Calculated properties

1. Mn6AlBSb (space group P-6), spins alternating (0001) planes: PBE volume 12.6 Å³ per atom
2. CaMg2Sb2 (space group P-3m1), +0.5% uniaxial strain along [11-20]: LDA calculated smallest valence-to-conduction band gap at the same k-point 1.275 eV
3. Mg2ZnO3 (space group P-3m1): GW (G₀W₀@PBE) calculated VBM–CBM gap 4.69 eV
4. RbVCl3 (space group P63/mmc): LDA (remark: without LO-TO splitting) highest-frequency Γ mode without LO–TO splitting 348 cm-1
5. InGaNAs (space group P3m1), -0.5% biaxial strain in the (11-20) plane: r2SCAN density of states within about 0.2 eV of the Fermi energy 0.077 states/eV per atom, energy relative to the unstrained structure 0.562 meV atom⁻¹, avg. in-plane stress (+ = tension) -0.923 GPa
6. NbWTi2O8 (space group Pm), +3.6% biaxial strain in the (100) plane: r2SCAN density of states within about 0.4 eV of the Fermi energy 0.489 states/eV per atom
7. Li3Ag3Sn2 (space group R3m), -0.5% uniaxial strain along [1-100]: r2SCAN volume 17.8 Å³ per atom
8. KBiHf2O6 (space group Amm2): r2SCAN volume 14.0 Å³ per atom